r2SCAN+rVV10 predicts that tetragonal BaSr4Te5 (I4/mmm) has a density of 4.87 g/cm^3, a ΔE vs. competing phases of 13 meV atom⁻¹ and a cohesive energy Ec of 4.29 eV per atom.

r²SCAN predicts that hexagonal NaAg3Ge2O6 (P6322) has a density of 6.72 g/cm^3, a ΔE vs. competing phases of -25 meV atom⁻¹ and a cohesive energy Ec of 4.14 eV per atom.

r2SCAN+D4 predicts that 2H-MoS2 (P63/mmc) has a density of 4.88 g/cm^3 and a ΔE vs. competing phases of -255 meV atom⁻¹. Experiment gives it a density of 4.998 g/cm³ (2H1, calculated from cell data, X-ray).

r2SCAN+rVV10 gives orthorhombic ZnSbO3F (Pca21) a density of 6.26 g/cm^3, a ΔE vs. competing phases of 73 meV atom⁻¹ and a cohesive energy Ec of 4.16 eV per atom.

r²SCAN predicts that hexagonal Sc6RuSb2 (P-62m) has a density of 5.09 g/cm^3, a ΔE vs. competing phases of 12 meV atom⁻¹, a cohesive energy Ec of 4.71 eV per atom and a density of states at the Fermi level of 0.79 per eV per atom.

r²SCAN predicts that orthorhombic NaY2S3 (Immm) has a density of 3.81 g/cm^3, a ΔE vs. competing phases of 10 meV atom⁻¹, a cohesive energy Ec of 5.21 eV per atom and a density of states at the Fermi level of 0.28 per eV per atom.

r²SCAN gives orthorhombic BaNi2P4 a density of 5.12 g/cm^3, a ΔE vs. competing phases of -15 meV atom⁻¹, a cohesive energy Ec of 4.32 eV per atom and a density of states at the Fermi level of 0.27 per eV per atom.

r2SCAN+U gives tetragonal CoSc2O4 (P4122) a density of 4.25 g/cm^3 and a ΔE vs. competing phases of 75 meV atom⁻¹.

r²SCAN gives tetragonal Mn2Fe2BAs2 (I4/m) a density of 7.19 g/cm^3, a ΔE vs. competing phases of 138 meV atom⁻¹ and a density of states at the Fermi level of 0.35 per eV per atom.

r2SCAN+rVV10 gives Ag3SiTe3 (P-3) a density of 6.18 g/cm^3, a ΔE vs. competing phases of 54 meV atom⁻¹ and a cohesive energy Ec of 3.15 eV per atom.

r2SCAN+rVV10 gives orthorhombic HfTi2O6 (Fddd) a density of 5.61 g/cm^3, a ΔE vs. competing phases of 51 meV atom⁻¹ and a cohesive energy Ec of 7.23 eV per atom.

r²SCAN predicts that Zr6In4C3H2 (R3m) has a density of 6.90 g/cm^3, a ΔE vs. competing phases of 22 meV atom⁻¹, a cohesive energy Ec of 5.49 eV per atom and a density of states at the Fermi level of 0.28 per eV per atom.

rev-vdW-DF2 predicts that orthorhombic LiSbS2 (Pnma) has a density of 3.62 g/cm^3 and a ΔE vs. competing phases of -12 meV atom⁻¹.

r2SCAN+rVV10 predicts that GdBi15Te16Se16 (P1) has a density of 7.24 g/cm^3, a ΔE vs. competing phases of 54 meV atom⁻¹ and a cohesive energy Ec of 2.98 eV per atom.

r2SCAN+rVV10 predicts that tetragonal MgCdTe2 (I-42d) has a density of 4.79 g/cm^3, a ΔE vs. competing phases of 3 meV atom⁻¹ and a cohesive energy Ec of 2.81 eV per atom.

r²SCAN gives tetragonal Li2AcInSe4 (I-42m) a density of 5.51 g/cm^3, a ΔE vs. competing phases of 26 meV atom⁻¹ and a cohesive energy Ec of 3.91 eV per atom.

r²SCAN gives Chevrel-phase NiMo6Te8 (P-1) a density of 7.58 g/cm^3, a ΔE vs. competing phases of 95 meV atom⁻¹, a cohesive energy Ec of 3.96 eV per atom and a density of states at the Fermi level of 0.39 per eV per atom.

r2SCAN+rVV10 gives hexagonal Ni2SbTe2 (P63/mmc) a density of 7.86 g/cm^3, a ΔE vs. competing phases of -29 meV atom⁻¹, a cohesive energy Ec of 3.78 eV per atom and a density of states at the Fermi level of 0.43 per eV per atom.

r²SCAN gives Na2Ta3N4 (P63/mmc) a density of 9.23 g/cm^3, a ΔE vs. competing phases of 149 meV atom⁻¹, a cohesive energy Ec of 5.97 eV per atom and a density of states at the Fermi level of 0.43 per eV per atom.

r²SCAN gives hexagonal barium ruthenate (BaRuO3) (P63/mmc) a density of 6.57 g/cm^3, a ΔE vs. competing phases of 31 meV atom⁻¹ and a cohesive energy Ec of 5.39 eV per atom.

r2SCAN+rVV10 gives trigonal Sn2(BF4)F3 (P3m1) (spin-unpolarized) a density of 3.78 g/cm^3 and a cohesive energy Ec of 4.65 eV per atom.

r²SCAN predicts that triclinic Zr13N15 (P-1) has a density of 6.52 g/cm^3, a ΔE vs. competing phases of 2 meV atom⁻¹, a cohesive energy Ec of 7.09 eV per atom and a density of states at the Fermi level of 0.23 per eV per atom.

r²SCAN predicts that orthorhombic Nb3SiC (Cmcm) has a density of 7.35 g/cm^3, a ΔE vs. competing phases of -1 meV atom⁻¹, a cohesive energy Ec of 7.03 eV per atom and a density of states at the Fermi level of 0.44 per eV per atom.

r²SCAN gives orthorhombic Hf3Os2AuHg (Cmmm) a density of 17.01 g/cm^3, a ΔE vs. competing phases of 93 meV atom⁻¹, a cohesive energy Ec of 6.13 eV per atom and a density of states at the Fermi level of 0.36 per eV per atom.

r²SCAN predicts that tetragonal Yb4SiTe2 (I-42d) has a density of 8.46 g/cm^3, a ΔE vs. competing phases of 67 meV atom⁻¹ and a cohesive energy Ec of 3.70 eV per atom.

r2SCAN+D4 predicts that ZrTe3 (C2/m) has a density of 6.68 g/cm^3, a ΔE vs. competing phases of 76 meV atom⁻¹ and a density of states at the Fermi level of 0.50 per eV per atom. In the lab, ZrTe3 (P21/m) shows a density of 6970 kg/m³.

r²SCAN predicts that cubic Ni16GaSi31 (I-43m) has a density of 5.00 g/cm^3, a ΔE vs. competing phases of -1 meV atom⁻¹, a cohesive energy Ec of 4.98 eV per atom and a density of states at the Fermi level of 0.25 per eV per atom.

r²SCAN predicts that hexagonal Sr3La2Pb3 (P63/mcm) has a density of 6.33 g/cm^3, a ΔE vs. competing phases of 43 meV atom⁻¹, a cohesive energy Ec of 3.44 eV per atom and a density of states at the Fermi level of 0.17 per eV per atom.

r²SCAN predicts that ZnInGa2As3Te (Cmc21) has a density of 5.45 g/cm^3, a ΔE vs. competing phases of 53 meV atom⁻¹ and a cohesive energy Ec of 2.97 eV per atom.

r²SCAN predicts that orthorhombic CsLi2I3 (Cmcm) has a density of 3.94 g/cm^3, a ΔE vs. competing phases of 11 meV atom⁻¹ and a cohesive energy Ec of 2.78 eV per atom.

r²SCAN predicts that hexagonal Ti2W2AlC3 (P63/mmc) has a density of 9.43 g/cm^3, a ΔE vs. competing phases of 8 meV atom⁻¹, a cohesive energy Ec of 7.05 eV per atom and a density of states at the Fermi level of 0.36 per eV per atom.

r2SCAN+rVV10 gives Ba3BeO4 (R-3c) a density of 5.81 g/cm^3, a ΔE vs. competing phases of -14 meV atom⁻¹ and a cohesive energy Ec of 5.67 eV per atom.